First-principles data

r²SCAN+U gives TiMnMg₃₀O₃₂ (space group P4/mmm) a magnetisation μ0M of 0.058 T. r2SCAN gives AuPd₁₂Fe₆ (space group R3̄) a magnetisation μ0M of 0.99 T and a spin polarisation P(EF) of -56 %. r²SCAN+U gives Tl3Cd2VF9 (space group P-3m1) a magnetisation μ0M of 0.14 T. r2SCAN gives elpasolite YbKCs₂F₆ a magnetisation μ0M of 0.057 T. r²SCAN+U predicts that V₃Cu₂Ca₃O₁₂ (space group Fddd) has a magnetisation μ0M of 0.049 T and a spin polarisation P(EF) of -100 %. r2SCAN gives Rh₂CoFe (space group I4̄m2) a magnetisation μ0M of 1.53 T and a spin polarisation P(EF) of -36 %. r²SCAN+U+rVV10 predicts that ZrMnF₆ (space group C2/m) has a magnetisation μ0M of 0.53 T. r2SCAN predicts that NiNbTi (space group Fddd) has a magnetisation μ0M of 0.053 T and a spin polarisation P(EF) of -15 %. r2SCAN gives RbTl2F8 (space group C2/m) a magnetisation μ0M of 0.073 T. r2SCAN gives ZnLa₅Si₂ (space group I4/mcm) a magnetisation μ0M of 0.024 T and a spin polarisation P(EF) of -13 %. r²SCAN+U predicts that Ca3UTi4O12 (space group Pm) has a magnetisation μ0M of 0.20 T and a spin polarisation P(EF) of 100 %. r2SCAN predicts that PdLa₃Ge₂ (space group Pnma) has a magnetisation μ0M of 0.068 T and a spin polarisation P(EF) of 73 %. r2SCAN predicts that Ni₂MnV (space group P4/mmm) has a magnetisation μ0M of 0.46 T and a spin polarisation P(EF) of -84 %. r²SCAN+rVV10 predicts that UMnBa₂Te₆ (space group I4/m) has a magnetisation μ0M of 0.18 T and a spin polarisation P(EF) of -35 %. r2SCAN predicts that NiRh4Si2 (space group R-3m) has a magnetisation μ0M of 0.17 T and a spin polarisation P(EF) of -12 %. r2SCAN predicts that Ga₂ZnRh₄Co (space group P4/mmm) has a magnetisation μ0M of 0.36 T and a spin polarisation P(EF) of -33 %. r2SCAN gives Sn₂Ca₆P (space group P6̄2m) a magnetisation μ0M of 0.047 T and a spin polarisation P(EF) of 88 %. r²SCAN+U gives BaFe₃P₃O₁₂ (space group Imma) a magnetisation μ0M of 0.15 T. r²SCAN+rVV10 gives ZrCu₂NaCl₈ (space group P1̄) a magnetisation μ0M of 0.041 T. r²SCAN+U gives CePb₂TlBr₈ (space group P2/m) a magnetisation μ0M of 0.025 T. r2SCAN predicts that Ba4AgO (space group Cmcm) has a magnetisation μ0M of 0.021 T and a spin polarisation P(EF) of -2 %. r²SCAN+U predicts that MnTi(PO4)2 (space group R3) has a magnetisation μ0M of 0.13 T. r2SCAN predicts that Al₄Mn₂Sc₅ (space group Pbam) has a magnetisation μ0M of 0.34 T and a spin polarisation P(EF) of -18 %. r²SCAN+U+rVV10 predicts that Tl2MnBr5 (space group Cm) has a magnetisation μ0M of 0.18 T.